Crystal & Symmetry & Case & Functional & Remark & Result \\
\hline
cubic InAgNi$_4$ & F$\bar{4}$3m, #216 & Au-on-Ag substitution, 1 in every 4 substituted & DFT (PBEsol) & not the ground state; doubtful & density of states within about 0.4 eV of the Fermi level 1.052 states/eV per atom \\
L12 AuAg$_3$ & Pm$\bar{3}$m, #221 & - & optB88-vdW & - & density of states within about 0.4 eV of the Fermi level 0.258 states/eV per atom \\
trigonal Hf$_4$SSe$_5$Te$_2$ & P3m1, #156 & neutral Se on the Te site (site 1 of 2), 36-atom supercell & r2SCAN+D3(BJ) & - & density of states within about 0.4 eV of the Fermi level 0.143 states/eV per atom \\
rhombohedral Cr$_2$VScO$_6$ & R3, #146 & neutral Sc on the vanadium site, 40-atom supercell & DFT (PBEsol) & - & density of states within about 0.4 eV of the Fermi level 0.321 states/eV per atom; spin polarisation near the Fermi level -69.15 %; net spin moment of the cell 18 μB; largest spin moment on one atom 2.356 μB \\
tetragonal Nb$_3$Ge$_2$ & P4/mbm, #127 & neutral Nb on the Ge site, 30-atom supercell & HISS & - & density of states within about 0.4 eV of the Fermi level 0.391 states/eV per atom \\
orthorhombic Ga$_3$Fe$_5$ & Cmmm, #65 & Ru-on-Fe substitution (site 1 of 3), 5% Ru doping & DFT (PBEsol) & doubtful: it relaxed to a cell whose proportions differ from the given one's by over 8% & density of states within about 0.4 eV of the Fermi level 0.850 states/eV per atom; spin polarisation near the Fermi level -56.68 %; net spin moment of the cell 38.16 μB; largest spin moment on one atom 2.129 μB \\
orthorhombic AgCo$_2$Sc$_5$ & Fmmm, #69 & - & vdW-DF3-opt1 & - & density of states within about 0.4 eV of the Fermi level 1.002 states/eV per atom \\
trigonal W$_3$NbSe$_7$Te & P3m1, #156 & P-on-Se substitution (site 4 of 7), 1 in every 21 substituted & HSE06+D3(BJ) & - & density of states within about 0.4 eV of the Fermi level 0.206 states/eV per atom \\
rhombohedral AuCo$_2$Si$_4$ & R$\bar{3}$m, #166 & - & DFT (PBEsol) & - & density of states within about 0.4 eV of the Fermi level 0.396 states/eV per atom \\
La2Pt4NiGa3 & P-4m2 & - & DFT (PBEsol) & - & density of states within about 0.4 eV of the Fermi level 0.619 states/eV per atom \\
RuPt2CuAl8 & P422 & - & GAM & doubtful: the cells may differ in a second way, such as a distortion that only some of them made, so their differences needn't come from the stated change & density of states within about 0.4 eV of the Fermi level 0.429 states/eV per atom \\
hexagonal AlW$_2$Ti$_2$C$_3$ & P6$_3$mc, #186 & B-on-C substitution (site 1 of 3), 16.7% B doping & r2SCAN+SOC & - & density of states within about 0.4 eV of the Fermi level 0.243 states/eV per atom \\
cubic Al$_{12}$Mn & Im$\bar{3}$, #204 & - & DFT (LDA) & - & density of states within about 0.4 eV of the Fermi level 0.306 states/eV per atom \\
tetragonal Al$_2$Co & P4/mmm, #123 & Ge-on-Al substitution, 1 in every 16 substituted & DFT (PBEsol) & - & density of states within about 0.4 eV of the Fermi level 0.472 states/eV per atom \\
cubic TaCa$_6$O$_8$ & Fm$\bar{3}$m, #225 & Sb-on-Ca substitution, 16.7% Sb doping & DFT (r2SCAN) & - & density of states within about 0.4 eV of the Fermi level 0.001 states/eV per atom \\
tetragonal Ga$_6$Ag & P4/mmm, #123 & Al-on-Ga substitution (12-fold site), 1 in every 24 substituted & HSEsol & - & density of states within about 0.4 eV of the Fermi level 0.308 states/eV per atom \\
tetragonal Pd$_5$CuBa$_2$O$_8$ & P$\bar{4}$m2, #115 & - & DFT (PBEsol) & - & density of states within about 0.4 eV of the Fermi level 0.410 states/eV per atom; energy of mixing from BaCu3O4 and BaPd3O4 in the Pm-3n structure -9.467 meV/atom \\
cubic Al$_2$Pd & Fm$\bar{3}$m, #225 & Pb-on-Pd substitution, 1 in every 16 substituted & OFR2 & doubtful & density of states within about 0.4 eV of the Fermi level 0.344 states/eV per atom \\
Fe6PdNi5 & Cmmm & - & GAM & - & density of states within about 0.4 eV of the Fermi level 0.762 states/eV per atom; spin polarisation near the Fermi level -64.24 %; largest spin moment on one atom 2.948 μB \\
hexagonal GaHf$_4$C$_2$Se & P$\bar{6}$m2, #187 & Sn-on-Ga substitution, 1 in every 4 substituted & DFT (PBEsol) & - & density of states within about 0.4 eV of the Fermi level 0.235 states/eV per atom \\
tetragonal NiPt$_9$Si$_5$ & I$\bar{4}$m2, #119 & neutral Pt monovacancy (site 1 of 5), 30-atom supercell & DFT (r2SCAN) & - & density of states within about 0.4 eV of the Fermi level 0.322 states/eV per atom \\
SrCu2O3 & Pmmn & Ba substituting for Sr, 1 in 8 & DFT (PBEsol) & - & density of states within about 0.4 eV of the Fermi level 0.299 states/eV per atom \\
Hf2Cr3Al & R-3m & - & DFT (PBEsol) & - & density of states within about 0.4 eV of the Fermi level 1.085 states/eV per atom \\
gray tin (Sn) & - & substitutional Te, 1 in every 32 substituted & DFT (PBEsol) & doubtful & density of states within about 0.4 eV of the Fermi level 0.244 states/eV per atom \\
trigonal Ag$_3$Pt$_2$Sc$_3$ & P31m, #157 & neutral N interstitial, 24-atom supercell & hybrid DFT (HSE06) & - & density of states within about 0.4 eV of the Fermi level 0.410 states/eV per atom \\
tetragonal AuNb$_7$ & P4/mmm, #123 & neutral B interstitial, 32-atom supercell & rMS-RPBEl & - & density of states within about 0.4 eV of the Fermi level 0.853 states/eV per atom \\
hexagonal HfLa$_3$Sb$_5$ & P6$_3$/mcm, #193 & - & DFT (PBEsol) & - & density of states within about 0.4 eV of the Fermi level 0.314 states/eV per atom \\
monoclinic W$_4$VTiN$_6$ & Pm, #6 & - & hybrid DFT (HSE06) & - & density of states within about 0.4 eV of the Fermi level 0.354 states/eV per atom \\
rhombohedral GaPt$_6$Ba$_2$Ge & R$\bar{3}$m, #166 & K-on-Ba substitution, 1 in every 6 substituted & DFT (r2SCAN) & - & density of states within about 0.4 eV of the Fermi level 0.346 states/eV per atom \\
FeIr3 & Pm-3m & Cd substituting for Fe, 1 in 8 & DFT (r2SCAN) & - & density of states within about 0.4 eV of the Fermi level 0.924 states/eV per atom; spin polarisation near the Fermi level 19.85 %; largest spin moment on one atom 3.266 μB \\
tetragonal Cr$_4$Mo$_5$ & I4/mmm, #139 & - & hybrid DFT (HSE06) & - & density of states within about 0.4 eV of the Fermi level 0.474 states/eV per atom \\
monoclinic In$_5$CP$_3$N & Cm, #8 & - & DFT (PBEsol) & - & density of states within about 0.4 eV of the Fermi level 0.459 states/eV per atom \\